Calculations on SbAlPAs (P3m1, trigonal) with DFT (PBEsol) yield a frequency of the lowest Γ-point optical mode (negative values denote imaginary frequencies) of 35.88 cm-1.
With PET-MAD-S 1.6 (machine-learned potential), we obtain for Tl<sub>3</sub>ClBr<sub>2</sub> (P-6m2, hexagonal) ((0001) in-plane biaxial strain of +1.2%) a frequency of the lowest Γ-point optical mode (negative values denote imaginary frequencies) of 23.16 cm-1.
With DFT (PBE), we obtain for rutile-type ZrO<sub>2</sub> a frequency of the lowest Γ-point optical mode (negative values denote imaginary frequencies) of 116.2 cm-1, an ε<sub>∞</sub> (isotropic average) of 5.092, a mean long-wavelength refractive index of 2.257 and an optical birefringence (extraordinary minus ordinary) of 0.145. In the lab, ZrO2 (phase not stated) shows an electronic permittivity of 4.84, a refractive index of 2.19 (average index) and a size of the birefringence of 0.07.
Calculations on GeSiO<sub>4</sub> (Cmmm, orthorhombic) (ε_[001] = +1.2%, uniaxial) with rigid-ion Morse (force field) yield a frequency of the lowest Γ-point optical mode (negative values denote imaginary frequencies) of 150.4 cm-1.